First-principles data

Q: What does DFT (PBEsol) give for Cs2LiVO4 in No. 36 (+1% equibiaxial strain in (001))?
A: The longest Li bond length in the first coordination shell is 2.068 Å and the lattice strain Δd/d_0 of the (001) planes is -0.477 %.

Task: estimate the DFT (PBE) result for Li2Ag2Sn2Sb3As in No. 42 (-2.4% equibiaxial strain in (100)).
Answer: longest Li bond length in the first coordination shell 3.383 Å and lattice strain Δd/d_0 of the (100) planes 2.348 %

Task: estimate the DFT (PBEsol) result for Ag3LiS2 in No. 72 (+1.5% [100] uniaxial strain).
Answer: longest Li bond length in the first coordination shell 2.420 Å

Task: estimate the DFT (PBEsol) result for LiSbS2 in No. 15 (-0.5% equibiaxial strain in (100)).
Answer: longest Li bond length in the first coordination shell 2.719 Å and lattice strain Δd/d_0 of the (100) planes 0.276 %